We ran r²SCAN+rVV10 on the band of the Si-H stretch of SiH bonded to three Si (3 modes per cell) at the reacting site after the step Si-H* + SiCl4 → Si-SiCl3* + HCl on (2×1)-reconstructed Si(100) surface with each dimer atom capped by a single H (1.2 nm² per periodic cell) (remark: not checked against measurements; this method's intensities are noisy on Si and Ge, and weak ones by twofold or more; the product may have lower forms) and found that its surface-normal component of the infrared intensity per cell is 28 km/mol.
We ran GGA-PBEsol on the band of the symmetric N-H stretch of weakly hydrogen-bonded NH2 bonded to Si (one mode per cell) at the reacting site before the step N-H* + SiMe3(NMe2) → N-SiMe3* + HNMe2 on α-cristobalite SiO$_2$(101) with a surface NH$_2$ density of 4.9 nm⁻² (1.6 nm² per periodic cell) (remark: not checked against measurements; one of several forms of this termination; rough, from few k-points) and found that its IR band intensity per simulation cell (sum over both field directions parallel to the surface) is 350 km/mol.